compound, system, method, TS distance between the Si and Ge atoms that become bonded [angstrom], TS distance between the Si and Sn atoms that become bonded [angstrom], d(Si–Si) at the TS (bond cleaved) [angstrom], lower bound on the imaginary frequency of the transition state [cm^-1]
otherwise hydrogen-covered germanium (001)-(2×1) surface, "reaction Si3H8(g) → Si2H5* + SiH3* (dissociative adsorption; Si2H5 goes to the Ge atom and SiH3 to the Sn atom) at the two atoms of one dimer (bare Ge and bare Sn), 2.56 nm² cell", r²SCAN+rVV10, 2.83, 3.57, 2.47, 87